First-principles data

| compound | symmetry | system | functional | surface energy [J/m2] |
|---|---|---|---|---|
| LiAuIn2 intermetallic | Fm-3m | (211) slab | r²SCAN+rVV10 | 0.58 |